DFT results

rhombohedral Ni3Ga3Al [R3m, No. 160]
functional: DFT-r2SCAN
V/N: 13.0 Å³/atom

HfTiN [Pmn21]
functional: DFT-r2SCAN
V/N: 13.8 Å³/atom

orthorhombic barium ferrate (BaFeO4) [Pnma, No. 62]
functional: r²SCAN+U
D_calc: 4.69 g/cm³
signed distance to the hull of all other phases (positive above): 122 meV atom⁻¹

monoclinic NiMnAl4O9 (13-1) surface [Cc, No. 9]
functional: r²SCAN+U
remark: may be polar
surface energy γ: 1.71 J/m²

cubic tetranickel nitride (100) surface
functional: RPBE
E_ad of H using RPBE: -0.50 eV

La3AgSnS7 [P63]
functional: DFT-HSE06
calculated lowest direct bandgap: 3.06 eV

aluminate sodalite Sr4Al6O12S
functional: DFT-HSE06
calculated lowest direct bandgap: 4.49 eV

Bi2SCl4 [P21/m]
functional: r²SCAN+rVV10
V/N: 25.3 Å³/atom

orthorhombic indium(III) selenide (In2Se3) [Cmc21, No. 36]
functional: r²SCAN+rVV10
D_calc: 5.69 g/cm³
signed distance to the hull of all other phases (positive above): -27 meV atom⁻¹
cohesion energy: 3.36 eV atom⁻¹
expt.: In2Se3 (hexagonal): density 5.8 g/cm³ (298 K); In2Se3 (phase not stated): cohesive energy 3.05 eV per atom (heats of formation)

AgInTe2 [I-42d], (101) surface
functional: r²SCAN+rVV10
surface energy γ: 0.41 J/m²

monoclinic Ca11Si4O19 [Cm, No. 8]
functional: DFT-r2SCAN
V/N: 14.1 Å³/atom

monoclinic RbSc3Ta2W2O16 (100) surface [P2/c, No. 13]
functional: DFT-r2SCAN
semilocal ionisation potential IP = E_vac − E_V: 3.32 eV
EA (semi-local DFT): -0.55 eV